Simulation summary

Within r2SCAN + spin-orbit coupling, Rb$_{2}$Te$_{3}$ (Pnma, #62) is found to have a VB spin splitting of 0.00 meV, a valence-band spin-splitting constant of 0.00 eV Å, a magnitude of the conduction-band spin splitting of 0.00 meV and a CB spin-splitting coefficient α of 0.00 eV Å. Within r2SCAN + spin-orbit coupling, Pb3Zn3PoO6(PO4)2 (P321) is found to have a VB spin splitting of 28 meV and a magnitude of the conduction-band spin splitting of 1 meV.